Computed values

Q: What does ωB97M-V//ωB97X-D3(BJ) give for the gas-phase dissociative electron attachment e⁻ + BH2Et → BH2 + C2H5⁻ (remark: not checked against measurements)?
A: The E_th (thermochemical, 0 K) is 4.65 eV.

Task: estimate the ωB97M-V//ωB97X-D3(BJ) result for e + GeClBr → Cl + GeBr+ + 2e (dissociative ionization, gas phase) (remark: not checked against measurements).
Answer: E_th (thermochemical, 0 K) 11.28 eV

Q: What does PBE0-D3(BJ)//ωB97X-D3(BJ) give for the gas-phase dissociative ionization e⁻ + MoMeCl5 → MoMeCl4⁺ (rearranged) + Cl + 2 e⁻ (remark: not checked against measurements)?
A: The E_th (thermochemical, 0 K) is 9.31 eV.

Q: What does B2GP-PLYP-D3(BJ)//ωB97X-D3(BJ) give for the gas-phase dissociative ionization e⁻ + BMeF2 → BMeF + F⁺ + 2 e⁻ (remark: not checked against measurements)?
A: The E_th (thermochemical, 0 K) is 24.71 eV.

Q: What does B2GP-PLYP-D3(BJ)//ωB97X-D3(BJ) give for gas-phase dissociative attachment (e + CHF=CH → H + CHFC⁻) (parent molecule: 2-fluorovinyl radical) (remark: not checked against measurements)?
A: The E_th (thermochemical, 0 K) is 2.29 eV.

Task: estimate the ωB97M-V//ωB97X-D3(BJ) result for the gas-phase dissociative electron attachment e⁻ + Co(SiCl3)(CO)3 → Co(SiCl3)(CO)2⁻ + CO (remark: not checked against measurements; the double hybrid and the other functionals disagree).
Answer: E_th (thermochemical, 0 K) -1.47 eV

Task: estimate the r2SCAN-D4//ωB97X-D3(BJ) result for the gas-phase dissociative electron attachment e⁻ + HfCp2(OMe)2 → HfCp(OMe)2⁻ + Cp (remark: not checked against measurements).
Answer: E_th (thermochemical, 0 K) 3.46 eV

Q: What does r2SCAN-D4//ωB97X-D3(BJ) give for electron-impact ion-pair formation from gas-phase FeCl2(CO)4 giving FeCl(CO)4⁺ and Cl⁻ (remark: not checked against measurements; a ground state's spin is unsure)?
A: The E_th (thermochemical, 0 K) is 7.16 eV.

Q: What does B2GP-PLYP-D3(BJ)//ωB97X-D3(BJ) give for dissociative electron attachment to gas-phase CFBr yielding CF⁻ + Br (remark: not checked against measurements)?
A: The E_th (thermochemical, 0 K) is 2.13 eV.

Task: estimate the ωB97M-V//ωB97X-D3(BJ) result for electron-impact ion-pair formation from gas-phase GaClBr giving GaCl⁺ and Br⁻ (remark: not checked against measurements).
Answer: E_th (thermochemical, 0 K) 8.06 eV

Task: estimate the ωB97M-V//ωB97X-D3(BJ) result for electron-impact ion-pair formation from gas-phase MoCl4Br giving MoCl4⁺ and Br⁻ (remark: not checked against measurements).
Answer: E_th (thermochemical, 0 K) 6.74 eV

Q: What does PBE0-D3(BJ)//ωB97X-D3(BJ) give for the gas-phase dipolar dissociation e⁻ + W(CO)3 → W(CO)2⁻ + CO⁺ + e⁻ (remark: not checked against measurements)?
A: The E_th (thermochemical, 0 K) is 15.35 eV.

Q: What does r2SCAN-D4//ωB97X-D3(BJ) give for e + CH3CHF → H + C2H3F+ + 2e (dissociative ionization, gas phase) (parent molecule: 1-fluoroethyl radical) (remark: not checked against measurements)?
A: The E_th (thermochemical, 0 K) is 11.72 eV.

Q: What does B2GP-PLYP-D3(BJ)//ωB97X-D3(BJ) give for electron-impact ion-pair formation from gas-phase InF2Cl giving InFCl⁺ and F⁻ (remark: not checked against measurements)?
A: The E_th (thermochemical, 0 K) is 9.55 eV.

Q: What does PBE0-D3(BJ)//ωB97X-D3(BJ) give for the gas-phase dissociative electron attachment e⁻ + AlCl2(OtBu) → AlCl2⁻ + OtBu (remark: not checked against measurements)?
A: The E_th (thermochemical, 0 K) is 2.45 eV.

Task: estimate the PBE0-D3(BJ)//ωB97X-D3(BJ) result for the gas-phase dissociative ionization e⁻ + HfCl3(OSiMe3) → HfCl2(OSiMe3) + Cl⁺ + 2 e⁻ (remark: not checked against measurements).
Answer: E_th (thermochemical, 0 K) 18.24 eV

Task: estimate the ωB97M-V//ωB97X-D3(BJ) result for the gas-phase dissociative electron attachment e⁻ + Sn(OtBu)4 → Sn(OtBu)3 + OtBu⁻ (remark: not checked against measurements).
Answer: E_th (thermochemical, 0 K) 1.63 eV

Task: estimate the B2GP-PLYP-D3(BJ)//ωB97X-D3(BJ) result for dissociative electron attachment to gas-phase BO2 yielding BO⁻ + O (remark: not checked against measurements).
Answer: E_th (thermochemical, 0 K) 2.96 eV

Q: What does CCSD(T)//ωB97X-D3(BJ) give for the gas-phase dissociative electron attachment e⁻ + RuOBr4 → RuOBr3⁻ + Br (remark: not checked against measurements; some of this molecule's thresholds have a large triples correction)?
A: The E_th (thermochemical, 0 K) is -2.66 eV.

Task: estimate the CCSD(T)//ωB97X-D3(BJ) result for the gas-phase dissociative ionization e⁻ + Ga(vinyl)2 → Ga(vinyl) + C2H3⁺ + 2 e⁻ (remark: not checked against measurements).
Answer: E_th (thermochemical, 0 K) 10.35 eV

Q: What does B2GP-PLYP-D3(BJ)//ωB97X-D3(BJ) give for the gas-phase dissociative electron attachment e⁻ + InMe2(NEtMe) → InMe2 + NEtMe⁻ (remark: not checked against measurements)?
A: The E_th (thermochemical, 0 K) is 2.14 eV.

Task: estimate the r2SCAN-D4//ωB97X-D3(BJ) result for the gas-phase dissociative electron attachment e⁻ + Cu(OMe) → Cu + OCH3⁻ (remark: not checked against measurements).
Answer: E_th (thermochemical, 0 K) 1.06 eV

Q: What does CCSD(T)//ωB97X-D3(BJ) give for the dissociation of an isolated WS3 molecule into WS2 and S⁻ upon capture of a free electron (remark: not checked against measurements; some of this molecule's thresholds have a large triples correction; a ground state's spin is unsure)?
A: The E_th (thermochemical, 0 K) is 2.79 eV.

Task: estimate the PBE0-D3(BJ)//ωB97X-D3(BJ) result for the gas-phase dissociative ionization e⁻ + Si(OMe)4 → Si(OMe)3 + OCH3⁺ (rearranged) + 2 e⁻ (remark: not checked against measurements).
Answer: E_th (thermochemical, 0 K) 12.38 eV

Q: What does ωB97M-V//ωB97X-D3(BJ) give for the gas-phase dissociative ionization e⁻ + iPr-amd → (CH3)2CHNC(CH3)N⁺ (rearranged) + iPr + 2 e⁻ (parent molecule: the neutral radical of the N,N'-diisopropylacetamidinato ligand) (remark: not checked against measurements)?
A: The E_th (thermochemical, 0 K) is 8.70 eV.

Task: estimate the B2GP-PLYP-D3(BJ)//ωB97X-D3(BJ) result for the gas-phase dissociative ionization e⁻ + tBuCl → tBu⁺ + Cl + 2 e⁻ (parent molecule: tert-butyl chloride) (remark: this method's mean absolute error is over its lab check's limit).
Answer: E_th (thermochemical, 0 K) 10.22 eV

Task: estimate the CCSD(T)//ωB97X-D3(BJ) result for the gas-phase dissociative electron attachment e⁻ + SiH(OMe) → SiH + OCH3⁻ (remark: not checked against measurements).
Answer: E_th (thermochemical, 0 K) 3.14 eV

Task: estimate the B2GP-PLYP-D3(BJ)//ωB97X-D3(BJ) result for dissociative electron attachment to gas-phase HOI yielding IO⁻ + H (remark: not checked against measurements).
Answer: E_th (thermochemical, 0 K) 1.72 eV

Q: What does CCSD(T)//ωB97X-D3(BJ) give for the gas-phase electron-impact dissociative ionization AsH2(OH) + e⁻ → OH⁺ + AsH2 + 2e⁻ (remark: not checked against measurements)?
A: The E_th (thermochemical, 0 K) is 16.19 eV.

Task: estimate the ωB97M-V//ωB97X-D3(BJ) result for the dissociation of an isolated GaHCl2 molecule into GaCl2 and H⁻ upon capture of a free electron (remark: not checked against measurements).
Answer: E_th (thermochemical, 0 K) 2.51 eV

Task: estimate the B2GP-PLYP-D3(BJ)//ωB97X-D3(BJ) result for the gas-phase dissociative ionization e⁻ + WCp2H → WCpH⁺ + Cp + 2 e⁻ (remark: not checked against measurements).
Answer: E_th (thermochemical, 0 K) 11.98 eV

Task: estimate the r2SCAN-D4//ωB97X-D3(BJ) result for non-resonant production of the Ga⁺/S⁻ ion pair by electron impact on gaseous GaS (remark: not checked against measurements).
Answer: E_th (thermochemical, 0 K) 7.81 eV